First-principles data

* wurtzite gallium(III) nitride, F incorporated on the N sublattice (FN), charge +1, spin 1/2, about Cs symmetry, nucleus: Ga with 4 N at 1.94 to 1.95 Å, 3.13 Å from the atom with the most spin, mean of 2 alike: PBEsol on HSE06 geometries (remark: this charge is never the stable one; the isotropic part lacks core polarization) ⁶⁹Ga isotropic hyperfine coupling 75.3 MHz, anisotropic part (A∥ − a_iso)/2 of the ⁶⁹Ga hyperfine interaction 2.75 MHz